DFT results

ordered Mg0.25Hg0.25Zn0.5S (I-42m, No. 121), Cu_Hg defect, 1 in 4 | AM05 (remark: doubtful: it includes the strain energy of another functional's geometry) | substitutional energy 1.06 eV
Ni3Cu3Al2 (R3m, No. 160), Pt_Cu defect (next to 4 Al, 1 Cu and 3 Ni), 1 in 12 | PET-OMAD-S (machine-learned potential) | substitutional energy -0.85 eV